DFT results

Crystal, Case, Method, "dTS(Al–C), reacting atoms [Å]", "dTS(Al–W), reacting atoms [Å]", "dTS(C–W), reacting atoms [Å]"
bare W(110), "reaction AlMe3 → AlMe2* + Me* (AlMe3 = trimethylaluminium) at a full inhibitor layer of aniline (bound by aniline → C6H6N* + ½ H2; 2.0 per nm²), less one molecule per cell,, 1.48 nm² cell", r²SCAN+rVV10, 2.23, 2.73, 2.44